Computed values

crystal	symmetry	system	measured	functional	result
CoNi4Cu5	P-6m2	-1.5% biaxial strain in the (0001) plane	-	PET-MAD-S 1.6 (machine-learned potential)	volume 10.6 Å³ per atom
3R-tungsten disulphide	R3m	-2.25% biaxial strain in the (0001) plane	unstrained WS2 (3R, R3m): smallest direct gap = 2.06 eV (77 K, A exciton transition energy, exciton binding not added)	HSE06@PBE	computed minimum vertical band gap 2.864 eV